GaInPSb (R3m, #160), +2.4% strain applied along the [0001] axis
functional: r²SCAN
lowest zone-center optical phonon frequency (negative if imaginary): 35.90 cm-1

Cu2Ti (Cmcm, #63)
functional: PBEsol
density of states within about 0.2 eV of the Fermi energy: 0.550 states/eV per atom
E − E(P6/mmm): 5.04 meV/atom